DFT results

GGA-PBE predicts that LaAlO3 (space group I4/mcm) has a total-energy difference E − E_Imma of 0.54 meV/atom.

AM05 predicts that cubic BaPbO3 (space group Pm-3m) (remark: doubtful: it includes the strain energy of another functional's geometry) has a total-energy difference E − E_Imma of 27.28 meV/atom.